Ta<sub>4</sub>RuB<sub>4</sub> (Immm) | DFT-PBE | net spin moment 0.00 μ_B/atom
Y2NiAu (Amm2) | DFT-r2SCAN | bulk elastic modulus 87 GPa